Task: estimate the GGA-PBEsol result for In₂Ga₄ScAlO₁₂ (P1).
Answer: excess enthalpy over a mechanical mixture of Cm InGa₂AlO₆ and Cm InGa₂ScO₆ 1.567 meV atom⁻¹